CdI2, isolated sheet, ε_biax = +1% in plane | HSE06@PBE | IP: 7.0 eV
In3GaSe4, sheet, +2% biaxial strain in its plane | GGA-PBEsol | IP: 5.9 eV